First-principles data

compound & case & theory & remark & result \\
\hline
single Sc atom on unsupported 1H-phase TaS$_{2}$ monolayer with one Ta atom removed & where it lands & rev-vdW-DF2 & the same calculation in r2SCAN+rVV10 missed its lab check & distance from the sheet's mid-plane 0.00 Å \\
one Ag atom on free-standing pristine monolayer 1T-HfSe2 & at the transition state for passing through & r²SCAN+rVV10 & - & distance from the sheet's mid-plane 0.10 Å; Bader charge of Ag 0.06 e; shortest Ag-Se distance 2.50 Å; shortest Ag-Hf distance 2.63 Å; deformation energy of the sheet 2.78 eV \\
Ru on free-standing pristine 1L h-BN under +6% biaxial strain (tensile) & at the transition state for passing through & r²SCAN+rVV10 & - & distance from the sheet's mid-plane 0.11 Å; Bader charge of Ru 0.30 e; Hirshfeld moment of Ru 1.50 μB; net spin moment 2 μB; shortest Ru-B distance 1.91 Å; shortest Ru-N distance 1.95 Å \\
one calcium atom on an unsupported, defect-free monolayer of 1T-PtS$_{2}$ & at its deepest site & r²SCAN+rVV10 & - & distance from the sheet's mid-plane 2.71 Å; Bader charge of Ca 1.50 e; Hirshfeld moment of Ca 0.00 μB; net spin moment 0 μB; shortest Ca-S distance 2.61 Å; shortest Ca-Pt distance 2.82 Å \\
single Pd atom on freestanding 1T-SnS$_{2}$ monolayer with two S vacancies at nearest sites on opposite faces & at the transition state for passing through & r²SCAN+rVV10 & - & distance from the sheet's mid-plane 0.44 Å; Bader charge of Pd -0.25 e; Hirshfeld moment of Pd 0.00 μB; net spin moment 0 μB; shortest Pd-S distance 2.40 Å; shortest Pd-Sn distance 2.52 Å \\
single Cu atom on free-standing monolayer 1H-WSe$_{2}$ with a V_WSe6 vacancy complex (one W and its six Se neighbours missing) & where it lands & r²SCAN+rVV10 & this method missed its lab check & distance from the sheet's mid-plane 0.00 Å \\
individual Ir atom on substrate-free graphene with an isolated C monovacancy & at the transition state for passing through & r²SCAN+rVV10 & - & distance from the sheet's mid-plane 0.21 Å; Bader charge of Ir 0.42 e; Hirshfeld moment of Ir 0.00 μB; net spin moment 0 μB; shortest Ir-C distance 1.78 Å; deformation energy of the sheet 2.58 eV \\
one Pb atom on a free-standing 1H-MoS$_{2}$ monolayer with a top-bottom S vacancy pair at the closest possible separation & where it lands & r²SCAN+rVV10 & this method missed its lab check & distance from the sheet's mid-plane 2.53 Å \\